Relaxed structures from a DFT study of these cases:
- a regular C-C bond with added N near the interface of SiO2 on the polar faces of 4H-SiC (model 4)
- a regular C-C bond near the interface of SiO2 on the polar faces of 4H-SiC (model 4)

They can include metastable forms and reference structures, such as a clean host or a free molecule. Learned potentials proposed many of the starting structures, and made any amorphous part.

A periodic cell (C92H8NO62Si118, net moment 1 μB), relaxed in r2SCAN:
281
Lattice="11.0972 0 0 -0.4268 11.089 0 -0.2095 -0.4619 25.8273" pbc="T T T"
C 8.883 4.117 0.645
C 10.211 9.21 0.553
C 1.643 0.389 0.709
C 9.735 1.119 0.717
C 6.71 1.914 0.687
C 0.76 3.325 0.709
C 7.173 9.96 0.685
C 4.178 10.662 0.74
C 3.766 2.571 0.828
C 5.918 4.712 0.809
C 2.943 5.53 0.777
C -0.046 6.275 0.76
C 8.042 7.028 0.789
C 5.067 7.733 0.824
C 2.18 8.557 0.763
Si 6.312 0.149 1.255
Si 0.348 1.604 1.342
Si 8.448 2.368 1.297
Si 10.591 4.565 1.34
Si 1.677 6.784 1.303
Si 9.766 7.516 1.307
Si 0.802 9.743 1.309
Si 8.917 10.455 1.256
Si 3.346 0.838 1.374
Si 2.476 3.813 1.354
Si 7.625 5.301 1.371
Si 4.641 6.003 1.361
Si 6.767 8.235 1.381
Si 5.442 3.053 1.515
Si 3.839 8.968 1.513
C 6.346 0.127 3.195
C 0.36 1.596 3.232
C 8.467 2.347 3.211
C 10.6 4.555 3.235
C 1.66 6.788 3.219
C 9.762 7.521 3.215
C 0.793 9.723 3.214
C 8.909 10.459 3.18
C 3.352 0.844 3.265
C 5.473 3.058 3.349
C 2.487 3.811 3.255
C 7.621 5.292 3.261
C 4.652 6.016 3.264
C 6.772 8.254 3.265
C 3.806 8.985 3.347
Si 9.746 1.102 3.837
Si -0.056 6.289 3.845
Si 10.181 9.236 3.846
Si 7.198 9.984 3.845
Si 1.639 0.36 3.865
Si 6.776 1.831 3.884
Si 3.756 2.571 3.911
Si 0.78 3.322 3.868
Si 8.9 4.06 3.871
Si 5.921 4.797 3.91
Si 2.929 5.54 3.865
Si 8.058 7.022 3.87
Si 5.081 7.741 3.914
Si 2.073 8.496 3.882
Si 4.226 10.725 3.895
C 9.746 1.102 5.737
C -0.061 6.282 5.74
C 10.178 9.241 5.739
C 7.194 9.984 5.745
C 1.642 0.364 5.755
C 6.774 1.837 5.774
C 3.771 2.576 5.785
C 0.782 3.318 5.754
C 8.9 4.055 5.759
C 5.92 4.798 5.785
C 2.926 5.54 5.753
C 8.051 7.019 5.759
C 5.069 7.753 5.787
C 2.068 8.5 5.764
C 4.218 10.724 5.777
Si 8.049 0.609 6.401
Si 5.065 1.351 6.417
Si 2.063 2.093 6.398
Si 10.176 2.822 6.392
Si 7.2 3.563 6.407
Si 4.205 4.305 6.395
Si 1.215 5.045 6.376
Si 9.33 5.783 6.382
Si 6.343 6.524 6.407
Si 3.352 7.263 6.394
Si 0.359 8.007 6.383
Si 8.47 8.75 6.378
Si 5.493 9.487 6.407
Si 2.503 10.227 6.393
Si 10.601 10.966 6.377
C -0.068 -0.116 8.269
C 8.044 0.611 8.299
C 5.066 1.348 8.316
C 2.068 2.102 8.287
C 10.175 2.821 8.295
C 7.2 3.565 8.305
C 4.21 4.3 8.28
C 1.215 5.043 8.263
C 9.323 5.783 8.274
C 6.33 6.526 8.29
C 3.35 7.26 8.284
C 0.356 8.009 8.277
C 8.463 8.752 8.272
C 5.488 9.488 8.309
C 2.503 10.228 8.286
Si 1.644 0.377 8.891
Si 9.744 1.095 8.931
Si 6.774 1.845 8.945
Si 3.781 2.582 8.916
Si 0.781 3.331 8.915
Si 8.909 4.061 8.927
Si 5.912 4.796 8.911
Si 2.926 5.524 8.892
Si -0.063 6.271 8.885
Si 8.036 7.021 8.886
Si 5.051 7.762 8.924
Si 2.074 8.497 8.897
Si 10.169 9.253 8.886
Si 7.196 9.982 8.937
Si 4.205 10.712 8.948
C 1.644 0.386 10.758
C 9.735 1.089 10.834
C 6.776 1.853 10.844
C 3.785 2.576 10.806
C 0.775 3.334 10.809
C 8.914 4.069 10.83
C 5.91 4.797 10.793
C 2.928 5.504 10.765
C -0.057 6.272 10.759
C 8.029 7.026 10.752
C 5.044 7.764 10.819
C 2.072 8.492 10.776
C 10.17 9.258 10.762
C 7.191 9.988 10.841
C 4.2 10.71 10.86
Si 9.754 7.518 11.322
Si 3.338 0.873 11.446
Si 0.35 1.598 11.409
Si 2.497 3.777 11.433
Si 7.616 5.305 11.405
Si 4.619 6.025 11.406
Si 1.661 6.745 11.367
Si 6.762 8.259 11.432
Si 0.792 9.746 11.352
Si 6.341 0.135 11.497
Si 8.489 2.349 11.487
Si 5.479 3.08 11.453
Si 10.614 4.586 11.486
Si 3.749 8.979 11.491
Si 8.899 10.445 11.511
C 9.755 7.514 13.137
C 1.705 6.682 13.213
C 0.803 9.753 13.191
C 0.334 1.59 13.266
C 2.508 3.656 13.331
C 7.621 5.33 13.281
C 4.606 6.017 13.281
C 6.767 8.254 13.325
C 6.337 0.161 13.401
C 3.267 0.933 13.351
C 8.542 2.364 13.403
C 5.604 3.102 13.381
C 10.619 4.627 13.488
C 3.727 8.986 13.463
C 8.902 10.408 13.536
Si 8.116 7.049 13.819
Si 1.582 0.341 13.868
Si 5.927 4.873 13.907
Si 2.932 5.428 13.896
Si -0.001 6.48 13.936
Si 5.073 7.719 13.942
Si 1.893 8.416 13.938
Si 10.326 9.089 13.945
Si 9.782 1.091 13.995
Si 6.87 1.871 14.048
C 3.309 2.421 14.004
Si 0.761 3.293 13.96
Si 8.872 4.137 14.02
Si 4.164 10.778 14.001
Si 7.116 9.951 14.068
N 4.663 2.625 14.328
H 2.847 2.297 14.984
C 0.365 8.009 15.162
O 8.435 7.014 15.434
O 1.432 0.418 15.518
O 5.748 4.969 15.528
O 2.846 5.404 15.526
O 10.01 1.168 15.637
O 0.776 3.018 15.606
O 8.611 4.387 15.644
O 5.345 7.539 15.563
O 4.215 10.649 15.638
O 7.092 1.919 15.667
O 6.75 9.876 15.697
Si 0.41 1.522 16.179
H 0.367 8.058 16.244
Si 8.468 5.781 16.495
Si 5.635 6.253 16.529
Si 5.434 10.221 16.625
Si 2.922 5.492 17.134
Si 6.767 1.856 17.243
O 7.07 6.084 17.325
O 9.805 5.766 17.392
O 1.468 6.107 17.537
O 4.325 6.269 17.489
O 6.218 0.385 17.569
O 5.596 2.916 17.566
O 0.538 1.462 17.764
O 4.888 9.189 17.775
O 3.218 4.104 17.912
O 8.044 1.994 18.248
Si -0.003 6.223 18.235
Si 4.514 3.436 18.641
O -0.329 7.778 18.579
Si 0.248 0.889 19.242
O 10.51 10.395 19.166
Si 4.592 9.616 19.324
O 3.931 -0.284 19.458
O 3.823 2.26 19.459
O 0.063 5.249 19.549
Si -0.004 8.961 19.633
O 5.409 4.324 19.685
Si 8.519 1.971 19.81
O 1.597 9.014 19.775
O 10.14 1.792 19.853
O 5.965 10.025 20.014
O 1.614 0.969 20.106
Si 3.232 0.972 20.18
O 2.268 6.473 20.238
O 4.048 8.364 20.208
O 7.936 3.383 20.403
Si 2.544 8.025 20.636
O 7.981 0.764 20.766
Si 1.099 5.458 20.757
Si 6.451 3.891 20.862
O 8.254 9.266 20.938
O -0.513 8.489 21.099
Si 7.077 10.348 21.097
O 1.824 4.156 21.4
O 5.817 2.596 21.591
O 8.582 6.744 21.729
O 3.659 1.085 21.751
Si 9.158 8.255 21.801
O 6.545 5.138 21.884
O 0.405 6.177 22.033
O 2.155 8.212 22.215
Si 4.584 2.162 22.516
O 6.558 10.071 22.611
Si 7.494 6.105 22.754
Si 2.455 4.369 22.9
O 3.8 3.512 22.951
Si 1.396 7.022 23.035
O 2.62 5.949 23.307
O 6.639 7.376 23.378
O 9.186 8.561 23.408
Si 6.249 8.943 23.737
O 5.209 1.537 23.884
O 8.242 5.176 23.896
O 7.656 2.548 24.049
O 4.641 9.03 23.951
O 2.97 -0.344 24.142
O 0.99 1.428 24.108
O 10.123 3.257 24.092
O 1.48 3.919 24.082
O -0.016 10.055 24.073
O 0.331 7.462 24.176
Si 10.375 8.677 24.515
Si 8.654 3.73 24.58
Si 1.472 0.002 24.679
Si 0.474 2.845 24.69
Si 6.273 2.274 24.861
Si 3.466 9.625 24.875
O 7.041 9.462 25.057
O 5.74 3.834 25.217
O 2.452 8.328 25.2
H 9.531 0.668 25.444
H 2.77 5.078 25.514
H -0.259 5.796 25.492
H 7.793 6.567 25.525
H 3.622 2.121 25.561
H 4.799 7.277 25.559

A periodic cell (C92H8NO62Si118, charge +1), relaxed in r2SCAN:
281
Lattice="11.0972 0 0 -0.4268 11.089 0 -0.2095 -0.4619 25.8273" pbc="T T T"
C 8.876 4.114 0.645
C 10.203 9.207 0.551
C 1.635 0.386 0.704
C 9.726 1.116 0.714
C 6.705 1.911 0.689
C 0.753 3.324 0.703
C 7.167 9.956 0.69
C 4.171 10.66 0.738
C 3.759 2.569 0.822
C 5.912 4.71 0.805
C 2.935 5.529 0.773
C -0.056 6.274 0.757
C 8.034 7.027 0.789
C 5.061 7.731 0.824
C 2.172 8.555 0.758
Si 6.305 0.146 1.251
Si 0.34 1.602 1.333
Si 8.442 2.366 1.294
Si 2.468 3.812 1.345
Si 10.584 4.563 1.333
Si 1.667 6.783 1.296
Si 9.757 7.515 1.303
Si 0.793 9.741 1.302
Si 8.91 10.453 1.254
Si 3.338 0.836 1.366
Si 7.617 5.299 1.366
Si 4.633 6.001 1.354
Si 6.759 8.233 1.383
Si 5.434 3.051 1.508
Si 3.83 8.966 1.507
C 6.336 0.125 3.194
C 0.348 1.595 3.226
C 8.457 2.347 3.21
C 2.476 3.81 3.248
C 10.588 4.556 3.23
C 1.647 6.787 3.214
C 9.749 7.521 3.215
C 0.781 9.719 3.208
C 8.899 10.458 3.181
C 3.34 0.842 3.259
C 5.463 3.057 3.345
C 7.61 5.292 3.26
C 4.642 6.014 3.26
C 6.762 8.253 3.268
C 3.795 8.982 3.344
Si 9.735 1.102 3.831
Si -0.068 6.289 3.839
Si 10.169 9.235 3.841
Si 7.188 9.984 3.842
Si 1.626 0.356 3.85
Si 6.766 1.831 3.876
Si 3.744 2.57 3.897
Si 0.766 3.324 3.854
Si 8.889 4.061 3.864
Si 5.911 4.796 3.901
Si 2.917 5.54 3.853
Si 8.047 7.022 3.868
Si 5.071 7.739 3.908
Si 2.061 8.495 3.873
Si 4.215 10.723 3.884
C 1.623 0.358 5.741
C 9.73 1.103 5.737
C 0.761 3.323 5.741
C 2.911 5.543 5.745
C -0.076 6.283 5.739
C 10.163 9.239 5.74
C 7.182 9.985 5.749
C 6.762 1.838 5.77
C 3.754 2.575 5.776
C 8.885 4.058 5.759
C 5.908 4.799 5.782
C 8.038 7.019 5.764
C 5.057 7.752 5.787
C 2.054 8.5 5.761
C 4.206 10.72 5.771
Si 8.033 0.611 6.397
Si 5.053 1.349 6.395
Si 2.034 2.09 6.362
Si 10.158 2.824 6.382
Si 7.186 3.564 6.4
Si 4.191 4.309 6.374
Si 1.202 5.047 6.364
Si 9.317 5.784 6.381
Si 6.331 6.523 6.403
Si 3.34 7.265 6.384
Si 0.345 8.008 6.378
Si 8.457 8.75 6.379
Si 5.482 9.485 6.399
Si 2.489 10.227 6.379
Si 10.582 10.965 6.368
C 2.02 2.095 8.239
C 11.003 -0.116 8.267
C 8.023 0.617 8.311
C 5.048 1.348 8.296
C 10.15 2.825 8.293
C 7.184 3.568 8.309
C 4.192 4.302 8.26
C 1.203 5.047 8.258
C 9.31 5.785 8.283
C 6.317 6.524 8.299
C 3.34 7.265 8.279
C 0.344 8.012 8.279
C 8.448 8.753 8.282
C 5.479 9.486 8.309
C 2.489 10.231 8.278
Si 3.725 2.571 8.824
Si 1.618 0.376 8.864
Si 9.725 1.102 8.932
Si 6.748 1.851 8.934
Si 0.757 3.333 8.889
Si 8.893 4.065 8.931
Si 5.893 4.795 8.896
Si 2.916 5.532 8.874
Si -0.073 6.274 8.882
Si 8.024 7.021 8.892
Si 5.04 7.762 8.922
Si 2.062 8.501 8.888
Si 10.155 9.255 8.886
Si 7.182 9.985 8.94
Si 4.196 10.71 8.927
C 1.615 0.382 10.736
C 3.684 2.553 10.671
C 0.745 3.342 10.791
C 5.886 4.788 10.81
C 2.928 5.516 10.755
C -0.06 6.277 10.765
C 8.019 7.024 10.769
C 5.042 7.764 10.831
C 2.069 8.498 10.773
C 10.16 9.263 10.77
C 4.2 10.71 10.848
C 9.71 1.105 10.85
C 6.731 1.874 10.875
C 8.898 4.076 10.851
C 7.182 10.001 10.857
Si 5.33 3.062 11.289
Si 9.754 7.523 11.328
Si 0.786 9.75 11.348
Si 3.313 0.852 11.377
Si 0.34 1.607 11.397
Si 2.463 3.791 11.362
Si 7.606 5.303 11.427
Si 4.619 6.027 11.417
Si 1.662 6.755 11.363
Si 6.762 8.268 11.44
Si 6.333 0.148 11.508
Si 8.465 2.369 11.516
Si 10.608 4.594 11.488
Si 3.749 8.982 11.481
Si 8.896 10.456 11.518
C 4.847 2.91 13.147
C 9.797 7.536 13.146
C 1.745 6.697 13.214
C 0.848 9.788 13.193
C 3.335 0.958 13.299
C 0.374 1.609 13.258
C 2.559 3.672 13.271
C 7.674 5.359 13.313
C 4.671 5.984 13.31
C 6.791 8.276 13.338
C 6.362 0.213 13.435
C 8.573 2.391 13.452
C 10.677 4.635 13.513
C 3.756 8.989 13.458
C 8.93 10.428 13.555
C 3.563 2.483 13.733
Si 8.161 7.089 13.833
Si 1.641 0.384 13.862
Si 2.971 5.447 13.897
Si 0.041 6.498 13.949
Si 1.924 8.436 13.94
Si 9.841 1.104 14.016
N 5.859 3.171 13.969
Si 0.829 3.288 13.967
Si 6.037 4.951 14.049
Si 5.104 7.735 13.956
Si 10.368 9.115 13.954
Si 4.198 10.77 14
Si 8.928 4.17 14.067
Si 7.149 9.967 14.094
Si 6.996 1.834 14.214
H 3.657 2.527 14.823
C 0.407 8.031 15.166
O 8.458 7.063 15.448
O 1.537 0.451 15.512
O 2.904 5.393 15.523
O 10.111 1.191 15.645
O 0.905 3.022 15.603
O 5.808 5.103 15.639
O 5.337 7.626 15.587
O 4.251 10.684 15.641
O 8.604 4.442 15.679
O 6.773 9.888 15.715
O 7.28 1.784 15.797
Si 0.513 1.538 16.196
H 0.412 8.083 16.248
Si 8.484 5.853 16.537
Si 5.658 6.397 16.62
Si 5.451 10.207 16.648
Si 2.963 5.509 17.139
Si 6.833 1.797 17.35
O 9.834 5.807 17.402
O 7.109 6.232 17.389
O 5.645 2.873 17.528
O 1.495 6.089 17.521
O 4.317 6.358 17.525
O 6.228 0.345 17.627
O 0.598 1.476 17.779
O 4.914 9.166 17.792
O 3.317 4.119 17.88
Si 0.038 6.244 18.245
O 8.075 1.953 18.364
Si 4.586 3.424 18.627
O -0.258 7.806 18.567
O -0.55 10.41 19.176
Si 0.297 0.899 19.261
Si 4.622 9.627 19.344
O 3.956 -0.276 19.426
O 3.869 2.268 19.447
O 5.514 4.301 19.645
O 0.093 5.269 19.552
Si 0.032 8.977 19.649
O 1.628 9.046 19.821
O 10.205 1.804 19.894
Si 8.585 1.964 19.915
O 5.988 10.076 20.025
O 1.662 0.982 20.114
Si 3.277 0.977 20.172
O 2.29 6.498 20.241
O 4.079 8.389 20.244
O 8.006 3.383 20.484
Si 2.573 8.043 20.669
Si 1.128 5.476 20.766
O 8.055 0.753 20.858
Si 6.499 3.885 20.881
O 8.251 9.236 20.934
O -0.507 8.478 21.092
Si 7.101 10.34 21.127
O 1.855 4.169 21.393
O 5.84 2.592 21.584
O 3.704 1.071 21.739
O 8.592 6.725 21.731
Si 9.166 8.236 21.799
O 6.543 5.139 21.892
O 0.429 6.183 22.042
O 2.178 8.211 22.247
Si 4.608 2.157 22.514
O 6.566 10.056 22.627
Si 7.499 6.101 22.762
O 3.817 3.504 22.943
Si 2.474 4.364 22.901
Si 1.414 7.019 23.059
O 2.635 5.941 23.325
O 6.64 7.367 23.384
O 9.19 8.547 23.404
Si 6.248 8.93 23.748
O 5.222 1.529 23.882
O 8.241 5.174 23.904
O 7.659 2.545 24.05
O 4.64 9.024 23.954
O 2.968 -0.343 24.139
O 0.975 1.419 24.102
O 10.125 3.264 24.088
O 1.491 3.903 24.072
O -0.015 10.042 24.068
O 0.332 7.451 24.188
Si 10.374 8.667 24.514
Si 8.655 3.728 24.58
Si 1.467 -0.003 24.673
Si 0.473 2.841 24.681
Si 6.277 2.271 24.862
Si 3.462 9.623 24.87
O 7.041 9.448 25.065
O 5.738 3.83 25.215
O 2.448 8.325 25.197
H 9.519 0.664 25.441
H 2.762 5.079 25.509
H -0.272 5.795 25.49
H 7.781 6.569 25.526
H 3.617 2.12 25.556
H 4.795 7.276 25.558

A periodic cell (C92H8NO62Si118, charge +2, net moment 1 μB), relaxed in r2SCAN:
281
Lattice="11.0972 0 0 -0.4268 11.089 0 -0.2095 -0.4619 25.8273" pbc="T T T"
C 10.214 9.208 0.548
C 8.881 4.119 0.641
C 1.643 0.389 0.704
C 9.735 1.122 0.711
C 6.71 1.917 0.686
C 0.758 3.326 0.705
C 7.176 9.958 0.666
C 4.181 10.664 0.736
C 3.764 2.573 0.822
C 5.919 4.708 0.797
C 2.945 5.531 0.772
C -0.048 6.275 0.754
C 8.042 7.031 0.783
C 5.066 7.733 0.821
C 2.186 8.559 0.75
Si 8.919 10.461 1.25
Si 6.31 0.158 1.252
Si 0.347 1.608 1.337
Si 8.446 2.374 1.293
Si 2.47 3.816 1.349
Si 10.587 4.566 1.336
Si 1.672 6.788 1.297
Si 9.765 7.522 1.303
Si 0.796 9.751 1.306
Si 3.342 0.842 1.37
Si 7.625 5.306 1.367
Si 4.637 6.008 1.361
Si 6.764 8.239 1.377
Si 5.437 3.054 1.512
Si 3.84 8.978 1.513
C 6.348 0.128 3.192
C 0.36 1.596 3.229
C 8.468 2.348 3.208
C 10.599 4.555 3.232
C 1.659 6.789 3.213
C 9.76 7.521 3.212
C 0.793 9.723 3.209
C 8.908 10.46 3.175
C 3.353 0.845 3.262
C 5.473 3.059 3.346
C 2.486 3.811 3.251
C 7.619 5.293 3.258
C 4.652 6.016 3.261
C 6.772 8.256 3.262
C 3.807 8.986 3.346
Si 9.748 1.1 3.837
Si -0.055 6.286 3.845
Si 10.182 9.233 3.845
Si 7.201 9.982 3.847
Si 1.641 0.359 3.864
Si 6.78 1.831 3.883
Si 3.758 2.571 3.91
Si 0.781 3.32 3.867
Si 8.902 4.058 3.87
Si 5.924 4.794 3.912
Si 2.931 5.537 3.863
Si 8.06 7.02 3.872
Si 5.085 7.738 3.916
Si 2.075 8.493 3.884
Si 4.229 10.725 3.895
C 9.742 1.103 5.736
C -0.063 6.283 5.739
C 10.176 9.241 5.737
C 7.192 9.986 5.747
C 1.64 0.364 5.753
C 6.772 1.839 5.773
C 3.77 2.578 5.785
C 0.78 3.32 5.753
C 8.897 4.057 5.758
C 5.919 4.8 5.786
C 2.924 5.542 5.751
C 8.048 7.02 5.76
C 5.068 7.754 5.789
C 2.067 8.5 5.765
C 4.218 10.726 5.777
Si 8.047 0.61 6.403
Si 5.066 1.352 6.417
Si 2.062 2.094 6.394
Si 10.174 2.822 6.389
Si 7.2 3.563 6.411
Si 4.206 4.307 6.395
Si 1.214 5.046 6.375
Si 9.329 5.783 6.384
Si 6.343 6.522 6.413
Si 3.352 7.262 6.397
Si 0.358 8.007 6.384
Si 8.47 8.75 6.381
Si 5.494 9.487 6.409
Si 2.503 10.226 6.391
Si 10.598 10.965 6.374
C 11.022 -0.116 8.265
C 8.038 0.614 8.303
C 5.065 1.35 8.317
C 2.066 2.104 8.284
C 10.17 2.821 8.292
C 7.198 3.566 8.31
C 4.209 4.304 8.28
C 1.214 5.045 8.263
C 9.322 5.784 8.277
C 6.328 6.524 8.3
C 3.349 7.26 8.289
C 0.355 8.011 8.279
C 8.461 8.754 8.275
C 5.486 9.489 8.313
C 2.501 10.228 8.284
Si 1.635 0.377 8.875
Si 9.738 1.096 8.928
Si 3.782 2.587 8.904
Si 0.775 3.332 8.903
Si 8.908 4.063 8.93
Si 5.91 4.794 8.922
Si 2.922 5.524 8.891
Si -0.065 6.274 8.887
Si 8.035 7.023 8.891
Si 5.049 7.763 8.929
Si 2.071 8.498 8.898
Si 10.166 9.255 8.889
Si 7.194 9.984 8.941
Si 4.202 10.714 8.943
Si 6.769 1.849 8.953
C 1.629 0.385 10.742
C 9.727 1.089 10.832
C 3.783 2.582 10.799
C 0.763 3.333 10.801
C 8.915 4.07 10.835
C 5.907 4.789 10.815
C 2.925 5.503 10.775
C -0.056 6.274 10.764
C 8.031 7.028 10.757
C 5.042 7.767 10.825
C 2.072 8.493 10.779
C 10.169 9.261 10.767
C 7.189 9.989 10.845
C 6.77 1.857 10.861
C 4.194 10.715 10.867
Si 9.756 7.521 11.329
Si 3.313 0.874 11.385
Si 0.336 1.598 11.396
Si 2.475 3.772 11.386
Si 7.622 5.308 11.408
Si 4.62 6.029 11.411
Si 1.658 6.751 11.374
Si 6.764 8.259 11.438
Si 0.791 9.747 11.351
Si 6.343 0.135 11.502
Si 8.489 2.352 11.494
Si 5.478 3.072 11.488
Si 10.611 4.592 11.489
Si 3.747 8.981 11.497
Si 8.897 10.446 11.516
C 9.774 7.526 13.145
C 1.715 6.687 13.223
C 0.835 9.784 13.194
C 3.298 1.034 13.316
C 0.327 1.594 13.253
C 2.514 3.614 13.33
C 7.644 5.335 13.283
C 4.613 6.022 13.284
C 6.776 8.253 13.33
C 6.348 0.157 13.402
C 8.548 2.367 13.412
C 5.628 3.095 13.465
C 10.64 4.628 13.498
C 3.732 9.006 13.47
C 8.908 10.411 13.545
C 3.39 2.463 13.711
Si 8.132 7.057 13.83
Si 1.582 0.381 13.86
Si 5.954 4.894 13.902
Si 2.945 5.447 13.901
Si 9.787 1.088 14.009
Si 0.746 3.267 13.97
Si 8.883 4.137 14.035
Si 0.01 6.492 13.954
Si 5.082 7.731 13.951
Si 1.907 8.431 13.952
Si 10.343 9.106 13.954
Si 4.191 10.795 14.011
Si 6.891 1.852 14.06
Si 7.123 9.944 14.083
N 4.492 2.743 14.464
H 4.365 3.516 15.114
C 0.381 8.028 15.168
O 8.445 7.011 15.44
O 1.486 0.44 15.503
O 5.741 4.977 15.526
O 2.858 5.352 15.525
O 10.053 1.172 15.64
O 0.832 3.009 15.603
O 8.603 4.384 15.649
O 5.349 7.542 15.565
O 4.222 10.686 15.64
O 7.068 1.9 15.677
O 6.741 9.875 15.701
Si 0.454 1.52 16.196
H 0.382 8.082 16.25
Si 8.47 5.78 16.508
Si 5.633 6.264 16.542
Si 5.431 10.226 16.64
Si 2.913 5.489 17.145
Si 6.761 1.853 17.264
O 7.067 6.085 17.325
O 9.809 5.756 17.39
O 5.564 2.902 17.54
O 1.459 6.105 17.515
O 4.313 6.276 17.482
O 6.229 0.378 17.589
O 0.575 1.449 17.772
O 4.87 9.188 17.768
O 3.221 4.1 17.91
Si -0.004 6.218 18.241
O 8.036 2.02 18.253
O -0.331 7.771 18.576
Si 4.51 3.424 18.651
O 10.511 10.388 19.161
Si 0.255 0.878 19.252
Si 4.588 9.608 19.328
O 3.933 -0.289 19.463
O 3.814 2.254 19.467
O 0.071 5.233 19.542
Si -0.002 8.955 19.632
O 5.426 4.309 19.673
O 10.144 1.79 19.839
Si 8.524 1.976 19.816
O 1.599 9.005 19.768
O 5.97 10.009 20.003
O 1.612 0.956 20.125
Si 3.229 0.962 20.191
O 2.265 6.463 20.23
O 4.048 8.352 20.205
O 7.948 3.385 20.418
Si 2.544 8.015 20.631
O 7.978 0.763 20.756
Si 1.102 5.444 20.755
Si 6.458 3.886 20.866
O 8.26 9.269 20.937
O -0.509 8.48 21.098
Si 7.078 10.346 21.087
O 1.832 4.146 21.401
O 5.821 2.591 21.592
O 8.576 6.742 21.723
O 3.662 1.077 21.76
Si 9.158 8.251 21.793
O 6.537 5.135 21.887
O 0.403 6.162 22.03
O 2.153 8.204 22.211
Si 4.586 2.158 22.514
O 6.554 10.07 22.603
Si 7.49 6.105 22.746
Si 2.464 4.366 22.898
O 3.809 3.509 22.958
Si 1.394 7.011 23.024
O 2.621 5.945 23.31
O 6.639 7.374 23.386
O 9.184 8.552 23.405
Si 6.25 8.941 23.723
O 5.208 1.532 23.887
O 8.237 5.182 23.898
O 7.659 2.548 24.05
O 4.644 9.023 23.957
O 2.971 -0.341 24.14
O 0.979 1.425 24.105
O 10.126 3.267 24.09
O 1.495 3.915 24.089
O -0.014 10.048 24.07
O 0.337 7.454 24.176
Si 10.379 8.667 24.499
Si 8.654 3.737 24.567
Si 1.47 0.001 24.666
Si 0.475 2.847 24.678
Si 6.273 2.273 24.85
Si 3.468 9.629 24.864
O 7.036 9.473 25.052
O 5.745 3.838 25.218
O 2.447 8.335 25.204
H 9.532 0.671 25.438
H 2.771 5.08 25.508
H -0.258 5.796 25.486
H 7.794 6.565 25.519
H 3.622 2.123 25.555
H 4.798 7.277 25.555
